First-principles data

LDA gives T′-La2CuO4 a density of states N(E) averaged over approximately EF ± 0.2 eV of 0.172 states/eV per atom.
LDA gives Fe5SiAs in P4/mmm (under biaxial strain of -3% in the (001) plane) a density of states N(E) averaged over approximately EF ± 0.2 eV of 1.314 states/eV per atom, a spin polarisation in the vicinity of the Fermi level of -54.55 % and a maximum local spin moment of 1.895 μB.